DFT results

compound, system, functional, remark, result
surface reaction SiHOC(CF3)(CHC(CF3)(O))(ads) → hfac(ads) + SiH(ads) on Ir(100), hfac: hexafluoroacetylacetonate, harmonic transition-state theory on rev-vdW-DF2, this method missed its lab check on barriers, base-10 logarithm of the forward reaction rate constant in s⁻¹ at 200 °C 8.7; base-10 logarithm of the forward reaction rate constant in s⁻¹ at 300 °C 9.4; base-10 logarithm of the forward reaction rate constant in s⁻¹ at 400 °C 9.9; log10 of the backward rate constant in site⁻¹ s⁻¹ at 300 °C and unit coverages 3.2
reaction Rh(MeCp)(chd)* → Rh(cyclo[C(CH2)CHCHCHCH])(chd)* + H* on Rh(111) precovered with 1.3 (MeCp) per nm², "1.57 nm² cell, chd: 1,3-cyclohexadiene", harmonic transition-state theory on rev-vdW-DF2, "this method missed its lab check on clean surfaces' barriers; may be too fast, as any rise to the separated fragments isn't counted", base-10 logarithm of the forward reaction rate constant in s⁻¹ at 200 °C 9.7; base-10 logarithm of the forward reaction rate constant in s⁻¹ at 300 °C 10.2; base-10 logarithm of the forward reaction rate constant in s⁻¹ at 400 °C 10.6
reaction Ti(N(CH3)2)3(Cp)* + H* → Ti(N(CH3)2)3* + CpH* on Si-terminated C49-TiSi2(021) (axes a < c < b), -, harmonic transition-state theory on rev-vdW-DF2, "this method missed its lab check on barriers; the path may rise further; only an estimate, as no saddle converged", "log10 of the site-normalized forward rate constant in s⁻¹ at unit coverages, 200 °C -3.6; log10 of the site-normalized forward rate constant in s⁻¹ at unit coverages, 300 °C -0.5; log10 of the site-normalized forward rate constant in s⁻¹ at unit coverages, 400 °C 1.8; log10 of the backward rate constant in site⁻¹ s⁻¹ at 300 °C and unit coverages -4.9"
dissociation of adsorbed H2O into adsorbed OH and H on Cl-precovered Mo(110) (8.9 Cl atoms per nm²), lateral cell area: 1.12 nm², harmonic transition-state theory on RPBE//rev-vdW-DF2, "the barrier may be too high, as the path starts above the reactants' lowest state; the layer rearranges into a higher form than its reference, and a lower one may exist", "base-10 logarithm of the forward reaction rate constant in s⁻¹ at 200 °C -6.1; base-10 logarithm of the forward reaction rate constant in s⁻¹ at 300 °C -3.4; base-10 logarithm of the forward reaction rate constant in s⁻¹ at 400 °C -1.4; log10 of the reactive uptake coefficient at 300 °C, excluding site blocking by the layer -17.6"
the reaction Cu(acac)2* + H* → Cu(acac)* + Hacac* on Al-terminated θ-CuAl2(001), "Hacac: acetylacetone (enol), acac: acetylacetonate", harmonic transition-state theory on r2SCAN+rVV10//rev-vdW-DF2, the same calculation in rev-vdW-DF2 missed its lab check on barriers; the surface itself rearranges, "log10 of the site-normalized forward rate constant in s⁻¹ at unit coverages, 200 °C -9.4; log10 of the site-normalized forward rate constant in s⁻¹ at unit coverages, 300 °C -5.3; log10 of the site-normalized forward rate constant in s⁻¹ at unit coverages, 400 °C -2.4"
surface step Si2Cl6* → SiCl2SiCl3* + Cl* on the Ni termination of δ-Ni2Si(100) (cell axes b < a < c) covered beforehand with 3.8 CO per nm², lateral cell area: 1.05 nm², harmonic transition-state theory on RPBE//rev-vdW-DF2, "the layer rearranges into a higher form than its reference, and a lower one may exist; DFT didn't follow the whole path; may be too fast, as any rise to the separated fragments isn't counted; the reactant is unbound in this method, so this means little", base-10 logarithm of the forward reaction rate constant in s⁻¹ at 200 °C -1.3; base-10 logarithm of the forward reaction rate constant in s⁻¹ at 300 °C 0.9; base-10 logarithm of the forward reaction rate constant in s⁻¹ at 400 °C 2.5
reaction Ni(iPr-dad)2* → Ni(iPr-dad)* + iPr-dad* on Al-terminated Ni2Al3(10-11), "iPr-dad: 1,4-diisopropyl-1,4-diazabutadiene", harmonic transition-state theory on rev-vdW-DF2, "this method missed its lab check on barriers; the path may rise further; only an estimate, as no saddle converged", base-10 logarithm of the forward reaction rate constant in s⁻¹ at 200 °C 0.5; base-10 logarithm of the forward reaction rate constant in s⁻¹ at 300 °C 2.6; base-10 logarithm of the forward reaction rate constant in s⁻¹ at 400 °C 4.0; log10 of the reactive sticking probability at 300 °C 0.0
reaction Co(tmeda)Cl2* + Al* → Co(tmeda)Cl* + AlCl* on Co(0001), tmeda: tetramethylethylenediamine, harmonic transition-state theory on optB88-vdW//rev-vdW-DF2, "the same calculation in rev-vdW-DF2 missed its lab check on barriers; a bond is so stretched that an adsorbate may be little more than its pieces; only an estimate, as no saddle converged", "log10 of the site-normalized forward rate constant in s⁻¹ at unit coverages, 200 °C 13.0; log10 of the site-normalized forward rate constant in s⁻¹ at unit coverages, 300 °C 13.0; log10 of the site-normalized forward rate constant in s⁻¹ at unit coverages, 400 °C 13.1"
*C2H4 → *CH2CH + *H on the Hf/N-terminated HfN(100) facet, -, harmonic transition-state theory on r2SCAN+rVV10//rev-vdW-DF2, the same calculation in rev-vdW-DF2 missed its lab check on barriers, base-10 logarithm of the forward reaction rate constant in s⁻¹ at 200 °C 2.8; base-10 logarithm of the forward reaction rate constant in s⁻¹ at 300 °C 4.6; base-10 logarithm of the forward reaction rate constant in s⁻¹ at 400 °C 5.9; log10 of the backward rate constant in site⁻¹ s⁻¹ at 300 °C and unit coverages 6.1; log10 of the reactive sticking probability at 300 °C 0.0
the reaction CHCHCCHC* → CHCHCCC* + H* on Co/Si-terminated CoSi2(110), -, harmonic transition-state theory on rev-vdW-DF2, this method missed its lab check on barriers, base-10 logarithm of the forward reaction rate constant in s⁻¹ at 200 °C 2.9; base-10 logarithm of the forward reaction rate constant in s⁻¹ at 300 °C 4.8; base-10 logarithm of the forward reaction rate constant in s⁻¹ at 400 °C 6.0; log10 of the backward rate constant in site⁻¹ s⁻¹ at 300 °C and unit coverages 8.2
reaction cyclo[CCCHCHCH]* → CHCHCHCC* on Al/Cu-terminated η2-CuAl(001) (axes b < c < a), -, harmonic transition-state theory on rev-vdW-DF2, this method missed its lab check on barriers, base-10 logarithm of the forward reaction rate constant in s⁻¹ at 200 °C -5.4; base-10 logarithm of the forward reaction rate constant in s⁻¹ at 300 °C -2.1; base-10 logarithm of the forward reaction rate constant in s⁻¹ at 400 °C 0.2
the reaction Al(EtCp)Cl2* → AlCl2* + (EtCp)* on Al/Ru-terminated RuAl(110), -, harmonic transition-state theory on RPBE//rev-vdW-DF2, "an adsorbate's ring lies on the surface, and has nearly left its metal", base-10 logarithm of the forward reaction rate constant in s⁻¹ at 200 °C 10.8; base-10 logarithm of the forward reaction rate constant in s⁻¹ at 300 °C 11.3; base-10 logarithm of the forward reaction rate constant in s⁻¹ at 400 °C 11.7
AlH3(N(CH3)3)* → AlH2(N(CH3)3)* + H* on Al-terminated NiAl(100), -, harmonic transition-state theory on RPBE//rev-vdW-DF2, -, base-10 logarithm of the forward reaction rate constant in s⁻¹ at 200 °C 8.5; base-10 logarithm of the forward reaction rate constant in s⁻¹ at 300 °C 9.4; base-10 logarithm of the forward reaction rate constant in s⁻¹ at 400 °C 10.0; log10 of the backward rate constant in site⁻¹ s⁻¹ at 300 °C and unit coverages 8.7; log10 of the reactive sticking probability at 300 °C 0.0
surface reaction Si2Cl6(ads) → 2 SiCl3(ads) on Ni/Si-terminated NiSi(111) with 6.9 CO per nm² coadsorbed, lateral cell area: 1.16 nm², harmonic transition-state theory on r2SCAN+rVV10//rev-vdW-DF2, "the same calculation in rev-vdW-DF2 missed its lab check on clean surfaces' barriers; the surface itself rearranges; only an estimate, as no saddle converged; may be too fast, as any rise to the separated fragments isn't counted", "base-10 logarithm of the forward reaction rate constant in s⁻¹ at 200 °C -14.8; base-10 logarithm of the forward reaction rate constant in s⁻¹ at 300 °C -10.1; base-10 logarithm of the forward reaction rate constant in s⁻¹ at 400 °C -6.8; log10 of the reactive uptake coefficient at 300 °C, excluding site blocking by the layer -22.0"
reaction AlCl3* → AlCl2* + Cl* on Al-terminated Al3Ta(110) precovered with 8.6 Cl per nm², lateral cell area: 1.4 nm², harmonic transition-state theory on rev-vdW-DF2, "this method missed its lab check on clean surfaces' barriers; the surface itself rearranges; the layer rearranges into a higher form than its reference, and a lower one may exist; an adsorbed state may be short-lived; the layer has a lower arrangement that the search missed; the barrier may be far too high, as the path may not begin at the reactant's lowest pose; may include a further rebuilding of the surface; no saddle, and the path may rise further; may be too fast, as any rise to the separated fragments isn't counted", base-10 logarithm of the forward reaction rate constant in s⁻¹ at 200 °C -0.5; base-10 logarithm of the forward reaction rate constant in s⁻¹ at 300 °C 1.5; base-10 logarithm of the forward reaction rate constant in s⁻¹ at 400 °C 2.9
reaction ZrCpCl3* + H* → ZrCpCl2* + HCl* on Al-terminated D023-ZrAl3(110), -, harmonic transition-state theory on r2SCAN+rVV10//rev-vdW-DF2, "the same calculation in rev-vdW-DF2 missed its lab check on barriers; the path's real top is probably higher; only an estimate, as no saddle converged", "log10 of the site-normalized forward rate constant in s⁻¹ at unit coverages, 200 °C -3.4; log10 of the site-normalized forward rate constant in s⁻¹ at unit coverages, 300 °C -0.4; log10 of the site-normalized forward rate constant in s⁻¹ at unit coverages, 400 °C 1.6; log10 of the backward rate constant in site⁻¹ s⁻¹ at 300 °C and unit coverages 10.6"
MoO(OH)Br2* + H* → MoOBr2* + H2O* on Mo/Si-terminated tetragonal MoSi2(110), -, harmonic transition-state theory on rev-vdW-DF2, "this method missed its lab check on barriers; the saddle is only one stage's, and another may be higher; DFT didn't follow the whole path", "log10 of the site-normalized forward rate constant in s⁻¹ at unit coverages, 200 °C -6.4; log10 of the site-normalized forward rate constant in s⁻¹ at unit coverages, 300 °C -3.0; log10 of the site-normalized forward rate constant in s⁻¹ at unit coverages, 400 °C -0.7; log10 of the backward rate constant in site⁻¹ s⁻¹ at 300 °C and unit coverages 1.9"
cyclo[CH(O)CHCHCHCH]* → C5H5* + O* on the Cu(111) surface, -, harmonic transition-state theory on RPBE//rev-vdW-DF2, -, base-10 logarithm of the forward reaction rate constant in s⁻¹ at 200 °C 9.9; base-10 logarithm of the forward reaction rate constant in s⁻¹ at 300 °C 10.5; base-10 logarithm of the forward reaction rate constant in s⁻¹ at 400 °C 11.0; log10 of the backward rate constant in site⁻¹ s⁻¹ at 300 °C and unit coverages 4.5
BH* → B* + H* on Pt(111), -, harmonic transition-state theory on optB88-vdW//rev-vdW-DF2, the same calculation in rev-vdW-DF2 missed its lab check on barriers, base-10 logarithm of the forward reaction rate constant in s⁻¹ at 200 °C 6.3; base-10 logarithm of the forward reaction rate constant in s⁻¹ at 300 °C 7.5; base-10 logarithm of the forward reaction rate constant in s⁻¹ at 400 °C 8.3; log10 of the backward rate constant in site⁻¹ s⁻¹ at 300 °C and unit coverages 10.6
Ru(dmbd)(CO)3(ads) → Ru(CH3C(CH)C(CH2)CH3)(CO)3(ads) + H(ads) on Ru(0001) bearing 3.8 NH per square nanometre, "1.59 nm² cell, dmbd: 2,3-dimethylbutadiene", harmonic transition-state theory on RPBE//rev-vdW-DF2, "a ligand is bound by another atom than usual; DFT didn't follow the whole path; may be too fast, as any rise to the separated fragments isn't counted", base-10 logarithm of the forward reaction rate constant in s⁻¹ at 200 °C 7.5; base-10 logarithm of the forward reaction rate constant in s⁻¹ at 300 °C 8.6; base-10 logarithm of the forward reaction rate constant in s⁻¹ at 400 °C 9.4
*SiHCl → *SiH + *Cl on the Si/Ti-terminated Ti5Si3(0001) facet, -, harmonic transition-state theory on RPBE//rev-vdW-DF2, "the program warned about an electronic state; no saddle, and the path may rise further", base-10 logarithm of the forward reaction rate constant in s⁻¹ at 200 °C 11.4; base-10 logarithm of the forward reaction rate constant in s⁻¹ at 300 °C 11.7; base-10 logarithm of the forward reaction rate constant in s⁻¹ at 400 °C 11.9; log10 of the backward rate constant in site⁻¹ s⁻¹ at 300 °C and unit coverages 3.8
the reaction Al(N(CH3)2)3* → Al(N(CH3)2)2* + N(CH3)2* on Al/Sc-terminated Al3Sc(111) precovered with 7.9 Br per nm², 2.03 nm² cell, harmonic transition-state theory on r2SCAN+rVV10//rev-vdW-DF2, "the same calculation in rev-vdW-DF2 missed its lab check on clean surfaces' barriers; the surface itself rearranges; the layer rearranges into a higher form than its reference, and a lower one may exist; only an estimate, as no saddle converged; may be too fast, as any rise to the separated fragments isn't counted", "base-10 logarithm of the forward reaction rate constant in s⁻¹ at 200 °C -12.1; base-10 logarithm of the forward reaction rate constant in s⁻¹ at 300 °C -8.1; base-10 logarithm of the forward reaction rate constant in s⁻¹ at 400 °C -5.3; log10 of the reactive uptake coefficient at 300 °C, excluding site blocking by the layer -18.8"
F loss from SiH2F* to give SiH2* and F* on the Si-terminated (210) facet of HfSi (axis convention b < c < a), -, harmonic transition-state theory on r2SCAN+rVV10//rev-vdW-DF2, the same calculation in rev-vdW-DF2 missed its lab check on barriers, base-10 logarithm of the forward reaction rate constant in s⁻¹ at 200 °C 8.7; base-10 logarithm of the forward reaction rate constant in s⁻¹ at 300 °C 9.5; base-10 logarithm of the forward reaction rate constant in s⁻¹ at 400 °C 10.0; log10 of the backward rate constant in site⁻¹ s⁻¹ at 300 °C and unit coverages 6.1